{"formula": "LuBiAl₂O₆", "sg": "R3, No. 146", "case": "biaxial ε_∥ = +1.2%, (0001) plane", "xc": "PBE", "calculated energy band gap [eV]": 2.93}
{"formula": "Ge₂SbBiTe₅", "sg": "P3m1, No. 156", "xc": "rev-vdW-DF2", "average electron effective mass [m_0]": 0.11}
{"formula": "GaGeSbTe₄", "sg": "I4̄m2, No. 119", "xc": "LDA", "V/N [Å³/atom]": 27.9}
{"formula": "W₂CGe", "sg": "R3̄m, No. 166", "xc": "PET-OMAD-S (machine-learned potential)", "remark": "doubtful: it relaxed to a cell whose proportions differ from the given one's by over 8%", "V/N [Å³/atom]": 13.0}
{"formula": "ordered Hf₀.₅Zr₀.₅N", "sg": "P6̄m2, No. 187", "case": "cell parameters taken from HfTiN₂", "xc": "PBEsol", "remark": "doubtful", "average Fermi velocity [10⁵ m/s]": 5.284}
{"formula": "ZrNbTi₂Si₄", "sg": "Pmmm, No. 47", "xc": "r²SCAN", "remark": "doubtful: it includes the strain energy of another functional's geometry", "enthalpy of formation [eV per atom]": -0.46}
{"formula": "SbB₂N₃", "sg": "Fmm2, No. 42", "xc": "LDA", "remark": "doubtful: it includes the strain energy of another functional's geometry", "enthalpy of formation [eV per atom]": -0.35}
{"formula": "K2NiF4-type Ca₂GeO₄", "xc": "LAK", "remark": "doubtful: it includes the strain energy of another functional's geometry", "enthalpy of formation [eV per atom]": -2.72}